La-Ru-Ir-Ag compound La<sub>4</sub>RuIrAg<sub>2</sub> [Pm, monoclinic]
functional: AM05
remark: doubtful: it includes the strain energy of another functional's geometry
enthalpy of mixing ΔH<sub>mix</sub> from the P21/m end members La<sub>2</sub>IrAg and La<sub>2</sub>RuAg: -0.372 meV/atom